{"formula": "CeAu2Si2", "sg": "I4/mmm", "xc": "PBE", "density [g/cm^3]": 10.18, "decomposition energy ΔEd (compound minus competing phases) [meV per atom]": -53, "E_coh [eV/atom]": 4.51, "density of states at the Fermi level [per eV per atom]": 1.24}
{"formula": "Mg5Ag", "sg": "P6322", "xc": "r2SCAN", "density [g/cm^3]": 3.07, "decomposition energy ΔEd (compound minus competing phases) [meV per atom]": 44, "E_coh [eV/atom]": 1.95, "density of states at the Fermi level [per eV per atom]": 0.28}
{"formula": "chromium phosphorus tetrasulfide (CrPS4)", "sg": "C2/m", "xc": "r²SCAN+rVV10", "density [g/cm^3]": 2.89, "decomposition energy ΔEd (compound minus competing phases) [meV per atom]": -61, "E_coh [eV/atom]": 3.89, "experimental value": "CrPS4 (C2): density 2.88 g/cm³ (directly measured density)"}
{"formula": "lithium metahafnate (Li2HfO3)", "sg": "Immm", "xc": "r2SCAN", "density [g/cm^3]": 6.77, "decomposition energy ΔEd (compound minus competing phases) [meV per atom]": 10, "E_coh [eV/atom]": 6.00, "experimental value": "Li2HfO3 (Cc): density 6.54 g/cm³ (directly measured, not X-ray density)"}